Q: What does r2SCAN+rVV10 give for Au3Rb8Br4Cl in No. 166?
A: The nearest neighbours (Rb–Cl) is 3.35 Å, the nearest neighbours (Rb–Br) is 3.39 Å and the nearest neighbours (Rb–Au) is 3.42 Å.

Task: estimate the r2SCAN result for Ba5In2Al3Sn in P-6m2.
Answer: mean Bader basin volume (Ba) 31.4 Å³, mean Bader basin volume (In) 39.4 Å³, mean Bader basin volume (Al) 24.5 Å³ and mean Bader basin volume (Sn) 63.3 Å³

Q: What does r2SCAN give for Hf3CAs in No. 63?
A: The permittivity at 633 nm (ε1) is 1.8 and the permittivity at 633 nm (ε2) is 20.

Q: What does r2SCAN give for CuPt3Co2 in No. 123?
A: The mean Bader basin volume (Co) is 9.9 Å³, the mean Bader basin volume (Pt) is 16.8 Å³ and the mean Bader basin volume (Cu) is 10.3 Å³.

Q: What does r2SCAN give for InPdNb2 in No. 51?
A: The bulk modulus is 153 GPa.

Task: estimate the r2SCAN result for MoTa4As4 in No. 87.
Answer: states at the Fermi level 0.30 per eV per atom

Q: What does r2SCAN give for sodium aurate (NaAuO2) in No. 63?
A: The volume is 14.7 Å³ per atom.

Q: What does r2SCAN+rVV10 give for the 119Sn Mössbauer parameters of ordered SnSe0.5S0.5 in No. 11?
A: The mean isomer shift against CaSnO3 or SnO2 is 3.28 mm/s.

Task: estimate the r2SCAN result for Fe4Ca3P4 in No. 217.
Answer: gap slope with pressure 18.6 meV/GPa, calculated gap slope with log volume -1.36 eV, calculated least direct gap slope with log volume -0.59 eV, log moment slope with log volume 1.60 and hydrostatic bulk modulus 72.7 GPa

Q: What does r2SCAN shifted to the HSE06 gap give for RuCsF5 in No. 15?
A: The calculated onset above band gap is 0.02 eV, the onset of direct absorption at 10 per μm is 2.97 eV, the direct absorption at 589 nm is 0.00 per μm and the efficiency of an ideal solar cell 0.5 μm thick by direct absorption is 6.7 %.

Task: estimate the r2SCAN+rVV10 result for C13H15O4P in No. 4.
Answer: elastic constant (C44) 7.0 GPa, elastic constant (C55) 8.5 GPa, elastic constant (C66) 7.2 GPa, elastic constant (C15) 3.0 GPa, elastic constant (C25) 1.6 GPa and elastic constant (C35) 7.6 GPa

Task: estimate the r2SCAN result for Ir3Zr2Hf in No. 71 (remark: metallic, and in good metals electrons carry most of the heat).
Answer: bulk over shear modulus 2.59, longitudinal sound speed 4.65 km/s, transverse sound speed 2.35 km/s, mean sound speed 2.63 km/s, Debye temperature 298 K and minimum lattice thermal conductivity 0.75 W/(m K)

Task: estimate the r2SCAN result for DyGa2 in P6/mmm.
Answer: nearest neighbours (Ga–Ga) 2.41 Å and nearest neighbours (Dy–Ga) 3.16 Å

Task: estimate the r2SCAN result for Mg6Ba2Si3 in No. 189.
Answer: formation energy -0.27 eV per atom

Q: What does r2SCAN shifted to the HSE06 gap give for In2BiLiO6 in No. 146?
A: The refractive index at 589 nm (across c) is 2.18 and the refractive index at 589 nm (along c) is 2.15.

Q: What does r2SCAN give for AgRh5La8 in No. 82?
A: The resistivity times mean free path along worst axis is 83.4 ×10⁻¹⁶ Ω m².